DFT results

PBEsol + non-self-consistent spin-orbit coupling on rescaled r2SCAN geometries run on Ir in Fm3̄m, cubic, free-standing 0.67 nm thick (111) film, 3 atomic layers thick, [101̄] transport direction, T = 300 K (remark: not checked against measurements) finished: ballistic conductance per unit width = 17.3 G₀/nm, ballistic conductance per unit area = 2.02 ×10¹⁵ S/m², ballistic conductance per unit area relative to bulk = 1.04, ratio of electrical conductivity to that of the bulk for a common constant relaxation time = 0.701
PBEsol + non-self-consistent spin-orbit coupling on rescaled r2SCAN geometries run on W in Im3̄m, cubic, free-standing 1.35 nm thick (110) film, 6 atomic layers thick, [001] transport direction, T = 300 K (remark: not checked against measurements) finished: ballistic conductance per unit width at E − EF = -0.2 eV = 18.5 G₀/nm, ballistic conductance per unit width at E − EF = -0.1 eV = 18.4 G₀/nm, ballistic conductance per unit width at E − EF = +0.1 eV = 19.6 G₀/nm, ballistic conductance per unit width at E − EF = +0.2 eV = 21.0 G₀/nm
r2SCAN run on Mo in Im3̄m, cubic, free-standing 0.89 nm thick (110) film, 4 atomic layers thick, [001] transport direction, T = 300 K (remark: not checked against measurements) finished: ballistic conductance per unit width at E − EF = -0.2 eV = 18.2 G₀/nm, ballistic conductance per unit width at E − EF = -0.1 eV = 19.1 G₀/nm, ballistic conductance per unit width at E − EF = +0.1 eV = 20.3 G₀/nm, ballistic conductance per unit width at E − EF = +0.2 eV = 21.4 G₀/nm
PBEsol + non-self-consistent spin-orbit coupling on rescaled r2SCAN geometries run on Au in Fm3̄m, cubic, free-standing 3.1 nm thick (111) film, 13 atomic layers thick, [101̄] transport direction, T = 300 K (remark: not checked against measurements) finished: ballistic conductance per unit width = 36.3 G₀/nm, ballistic conductance per unit area = 0.917 ×10¹⁵ S/m², ballistic conductance per unit area relative to bulk = 1.00, ratio of electrical conductivity to that of the bulk for a common constant relaxation time = 0.944